Formula; Space group; Case; Method; Remark; Result
Pu3Mg4Ni4; Immm; -; DFT-r2SCAN; the magnetic order is undecided; "max. atomic moment 4.67 μ_B; magnetisation μ0M 0.00 T; magnitude of the spin polarization at the Fermi level 0.0 %; energy change from FM to the most stable non-FM ordering -1 meV per magnetic atom"
rhombohedral BaPb₄Cl₁₀; R-3m, rhombohedral; -; r2SCAN+rVV10; -; cell volume per atom 28.9 Å^3/atom
tetragonal Pd₄Bi(121); I4/m, tetragonal; -; RPBE; -; "RPBE-calculated oxygen adsorption energy ΔE_O* 1.66 eV; ΔE_OH* (RPBE) 0.84 eV; ΔE(*O) − ΔE(*OH) (GGA-RPBE) 0.81 eV"
10^20 cm⁻³ Al-doped 4H-SiC from growth at 2175 °C and anion share 1; -; -; HSE06 defect energies in mass action; -; "base-10 logarithm of the hole concentration per cm³ 18.92; log₁₀(compensating charge density/cm⁻³) 16.73; solute supersaturation Δμ -0.253 eV"
Be9H4O7; I-4m2; -; r2SCAN+rVV10; -; enthalpy of formation -2.09 eV atom⁻¹
tetragonal CaCo₂Ge₂(001); I4/mmm, tetragonal; another cut, no spin; DFT-PBE; -; work function φ 2.16 eV
CuInSe₂ doped to 10^18 cm⁻³ with lithium and prepared at a growth temperature of 600 °C, a copper share of 0.7 and an anion share of 1; -; -; VASP (PBEsol); -; "base-10 logarithm of the hole concentration per cm³ 20.89; acceptor ionization energy 0.0386 eV; log₁₀(compensating charge density/cm⁻³) 20.02; solute supersaturation Δμ -0.676 eV"
Pt2GaPb2; P-3m1; -; DFT-r2SCAN; -; "ρ_calc 12.51 g/cm³; signed distance to the hull of all other phases (positive above) 74 meV per atom; energy of cohesion 4.32 eV atom⁻¹; density of states at the Fermi level 0.47 per eV per atom"
glaserite-type K₃ScV₂O₈; -; -; DFT-r2SCAN; -; enthalpy of formation -2.80 eV atom⁻¹
PbIBr; P-3m1; -; DFT-HSE06; -; computed minimum vertical gap between the valence and conduction bands 3.15 eV
spinel ZnSc₂O₄; -; -; DFT-r2SCAN; without LO-TO splitting; ω_max(Γ) 633 1/cm
rhombohedral La₂SF₄(10-11); R-3m, rhombohedral; -; DFT-r2SCAN; -; E_vac − E_VBM 5.94 eV
rhombohedral CdNiO₃; R-3, rhombohedral; -; r2SCAN+U; -; enthalpy of formation -0.95 eV atom⁻¹
monoclinic trilead diarsenate; C2, monoclinic; -; DFT-HSE06; -; computed minimum vertical gap between the valence and conduction bands 4.78 eV
TiW2Os3N2; P-3m1; (0001) surface; DFT-r2SCAN; -; surface formation energy 2.85 J m⁻²
trigonal Ca₃Co₂Al₄Si₇; P-3m1, trigonal; -; DFT-r2SCAN; -; enthalpy of formation -0.39 eV atom⁻¹